Computed values

| crystal | space group | case | theory | formation energy [eV per atom] | observed |
|---|---|---|---|---|---|
| CrAl4 | Cm | - | r2SCAN meta-GGA | -0.1 | CrAl4 (ε): formation enthalpy = -85.9 kJ/mol |
| liebenbergite (nickel orthosilicate) | - | - | HSE06 hybrid DFT | -2.1 | formation enthalpy = -329.4 kcal/mol (298 K, from 800-1100 C equilibria, heat capacity assumed equal to Fe2SiO4, CO/CO2 equilibrium) |
| MnZr3Se8 | R-3m, rhombohedral | - | r2SCAN+rVV10 | -1.3 | - |
| Dy2InTe | Cmcm, orthorhombic | - | r2SCAN+rVV10 | -1.1 | - |
| LaRhGe3 | I4mm, tetragonal | - | GGA-PBEsol | -0.8 | - |
| Sr2MnSbO6 | I4/m, tetragonal | - | r2SCAN meta-GGA | -2.5 | - |
| kotulskite (palladium monotelluride) | P63/mmc, hexagonal | - | r2SCAN meta-GGA | -0.4 | formation enthalpy = -0.195 eV/atom (kotulskite, 298.15 K) |
| Dy3Cu7Si4 | C2/m, monoclinic | - | r2SCAN meta-GGA | -0.5 | - |
| NaCuIn4 | Cmcm, orthorhombic | - | r2SCAN meta-GGA | -0.1 | - |
| RaNb2O6 | P21/c, monoclinic | - | r2SCAN meta-GGA | -3.1 | - |
| Ni3Ti-type HfPt3 | - | - | r2SCAN meta-GGA | -1.1 | formation enthalpy = -513 kJ/mol (298 K) |
| L21 Cu2ZrIn | - | - | r2SCAN meta-GGA | -0.3 | - |
| NaY27B53 | P-6m2, hexagonal | NSP calculation | r2SCAN meta-GGA | -0.6 | - |
| BaCrTeO6 | C2 | - | HSE06 hybrid DFT | -1.9 | - |
| CrTi2O5 | C2/c, monoclinic | - | HSE06 hybrid DFT | -2.9 | - |
| Hg2GeTe4 | I-4, tetragonal | - | r2SCAN meta-GGA | -0.1 | - |